Computed values

Formula & Symmetry & System & Method & Remark & Atomic spin population (Voronoi partitioning) [electrons] \\
\hline
4H-CSi & - & vacant Si site adjacent to a F interstitial, 4H polytype, charge -2, spin 1/2, on the quasi-cubic site of Si, about Cs symmetry, nucleus: Si with 4 C at 1.86 to 1.89 Å, 4.55 Å from the atom with the most spin, mean of 2 alike & PBEsol on HSE06 geometries & - & 0.007 \\
diamond cubic Si & Fd-3m & As on Si's site next to interstitial C, charge 0, spin 1/2, about Cs symmetry, nucleus: Si with 3 Si at 2.31 to 2.37 Å and 1 As at 2.34 Å, 3.36 Å from the atom with the most spin, mean of 2 alike & PBEsol on HSE06 geometries & sensitive to the k-mesh & 0.029 \\